Crystal & Space group & System & Theory & Remark & Result \\
\hline
CV$_2$ & P$\bar{3}$m1 & +5.4% shear deformation between [0001] and [1$\bar{1}$00] & GFN1-xTB (tight binding) & - & energy difference ΔE with respect to the unstrained lattice 4.378 meV atom⁻¹; shearing stress 2.392 GPa \\
Au$_2$RbPS$_4$ & I222 & - & MACE-MPA-0 (machine-learned potential) & - & atomic volume 28 Å³/atom \\
Lu$_3$AgO$_6$ (lutetium silver oxide) & P2/m & - & HSE06 & - & calculated band gap 2.2 eV \\
TiMo$_2$Zr$_6$N$_3$ (titanium molybdenum zirconium nitride) & C2/m & - & LDA & - & D(E) averaged from about 0.4 eV below to about 0.4 eV above E$_F$ 0.704 states/eV per atom \\
Ti-Ni-Pd compound Ti$_2$NiPd & P4mm & - & r2SCAN & - & calculated band gap 0.0 eV \\
Sc$_3$RuGa$_3$Ge$_2$ (scandium ruthenium gallium germanide) & P$\bar{6}$2m & - & r2SCAN & - & D(E) averaged from about 0.2 eV below to about 0.2 eV above E$_F$ 0.247 states/eV per atom \\
Rb$_3$AlGa$_2$O$_6$ (rubidium aluminum gallium oxide) & C2/m & - & PBEsol & - & frequency of the lowest Γ-point optical mode (negative values denote imaginary frequencies) 72.30 cm^-1; mean high-frequency relative permittivity 3.897; mean long-wavelength refractive index 1.974 \\
Rb$_2$AlH$_5$ (rubidium aluminum hydride) & P4/mmm & - & PET-OMAD-S (machine-learned potential) & - & atomic volume 17 Å³/atom \\
Sr-Ca-Al compound SrCaAl & P4/nmm & cell parameters taken from SrCaZn & PBEsol & - & frequency of the lowest Γ-point optical mode (negative values denote imaginary frequencies) 78.16 cm^-1 \\
Mg-Pd-Al compound Mg$_3$Pd$_4$Al$_2$ & P$\bar{3}$m1 & - & PET-MAD-S 1.6 (machine-learned potential) & - & frequency of the lowest Γ-point optical mode (negative values denote imaginary frequencies) 78.73 cm^-1 \\
Sn$_5$Ge$_4$Si & Imm2 & under an applied pressure of 2 GPa & r2SCAN & - & frequency of the lowest Γ-point optical mode (negative values denote imaginary frequencies) 35.83 cm^-1 \\
ZrTiCGe & P$\bar{6}$m2 & - & MACE-MPA-0 (machine-learned potential) & - & elastic constant C$_{44}$ 93.46 GPa; ν$_H$ 0.273; longitudinal wave velocity of the polycrystalline aggregate 6.355 km/s; polycrystalline shear wave velocity 3.549 km/s; Debye temperature from elastic wave velocities 477.6 K \\
FrBrCl & C2/m & under an applied pressure of 2 GPa & r2SCAN & - & maximum first-shell bond length around chlorine 2.787 Å; (V − V$_0$)/V$_0$ -13.29 % \\
ScCd$_3$AlO$_6$ (scandium cadmium aluminum oxide) & R3m & - & HSE06 & - & m$_e$* 0.36 m_e \\
InAl3N3As & P3m1 & - & HISS & - & calculated band gap 0.0 eV \\
K2TeBr4I2 & I4/m & +1.5% biaxial strain in the (001) plane & PBEsol & - & energy difference ΔE with respect to the unstrained lattice 0.601 meV atom⁻¹; avg. in-plane stress (+ = tension) 0.170 GPa \\
AlScSrTeSe$_3$ & Aem2 & - & mTASK & - & hole conductivity effective mass (directional harmonic mean) 0.730 m_e \\
Fe2RuAl3 & P4/mmm & - & SevenNet-l3i5 (machine-learned potential) & - & bulk elastic modulus 186 GPa \\
Cs$_2$KIrBr$_6$ (cesium potassium iridium bromide) & Fm$\bar{3}$m & - & MS-PBEl & - & m$_e$* 0.71 m_e \\
CdCo$_2$P$_2$ (cadmium cobalt phosphide) & I4/mmm & +1.5% biaxial strain parallel to (100), zero out-of-plane strain & r2SCAN & - & frequency of the lowest Γ-point optical mode (negative values denote imaginary frequencies) 104.8 cm^-1 \\
Sn5S2Se2Te & R3m & - & HISS & - & calculated band gap 0.5 eV \\
Au-Cu-Al compound Au$_2$CuAl & Cmmm & - & LDA (VWN) & - & D(E) averaged from about 0.2 eV below to about 0.2 eV above E$_F$ 0.272 states/eV per atom; mean carrier speed at the Fermi energy 11.09 10⁵ m/s \\
Zr2NbMoC3 & R3m & - & PBEsol & - & elastic constant C$_{33}$ 412.4 GPa; elastic constant C$_{44}$ 36.79 GPa; ν$_H$ 0.357; longitudinal wave velocity of the polycrystalline aggregate 6.617 km/s; polycrystalline shear wave velocity 3.118 km/s; Debye temperature from elastic wave velocities 446.5 K \\
Tl$_2$CsRbBrCl$_3$ & Pm & - & PBEsol & doubtful & hole conductivity effective mass (directional harmonic mean) 1.143 m_e \\